Computed values

A Zn atom (bonded to 4 O at 1.88 to 2.05 Å) in amorphous In-Ga-Zn-O (In:Ga:Zn = 3:1:2) (sample 2, generated by quenching, no defect introduced) was studied in DFT-r2SCAN (remark: such values missed their lab check; a learned potential made the glass), where its C_Q (e²qQ/h) of ⁶⁷Zn equals -21.9 MHz and its electric field gradient asymmetry parameter equals 0.86.
Within DFT-r2SCAN, a Zn atom (bonded to 4 O; 3.63 Å from the defect) at an O vacancy holding one H (charge +1; as H on metal; the missing O was bonded to 3 In and 1 Zn; nearest metals In at 2.1 Å, In at 2.3 Å, Zn at 2.3 Å, In at 2.4 Å and Zn at 3.2 Å) in amorphous In-Ga-Zn-O (In:Ga:Zn = 4:2:3) (remark: such values missed their lab check; a learned potential made the glass) is found to have a C_Q (e²qQ/h) of ⁶⁷Zn of 14.7 MHz and an electric field gradient asymmetry parameter of 0.87.